DFT results

## Re2 Se3 Te1 (space group P-6m2, no. 187)
r²SCAN+D3(BJ) results
net magnetic moment: 0.3 μB/atom

## IrNi5 (space group P-62m), -0.75% biaxial strain in the (0001) plane
DFT-PBEsol results
net magnetic moment: 0.6 μB/atom

## Al1 Co2 Zr1 (space group Fm-3m, no. 225)
OFR2 results
net magnetic moment: 0.2 μB/atom
experimental value: saturation moment per atom 0.15 μB (L2_1)

## Sn1 Tm1 Zn1 (space group P63/mmc, no. 194)
hybrid DFT (HSE06) results
net magnetic moment: 0.3 μB/atom

## As3 Ir4 La2 Mn1 (space group P-4m2, no. 115)
hybrid DFT (HSE06) results
remark: not the ground state
net magnetic moment: 0.4 μB/atom

## Mo1 Nb1 O6 Ti1 (space group P3m1, no. 156)
rVV10 results
remark: doubtful
net magnetic moment: 0.1 μB/atom

## RbTlRuF6 (space group F-43m)
SOGGA11 results
net magnetic moment: 0.2 μB/atom

## Pu4 S3 Se1 (space group Pm-3m, no. 221), +2.4% equibiaxial strain in (001)
DFT (r2SCAN) results
net magnetic moment: 2.9 μB/atom